First-principles data

Formula, Symmetry, System, Method, Surface energy [J/m2]
scheelite-type RbTcO4, I41/a, "(001) surface, 13.1 Å film", GGA-PBEsol, 0.13
TeO2, P212121, "(010) surface, 9.9 Å film", MACE-MPA-0 (machine-learned potential), 0.32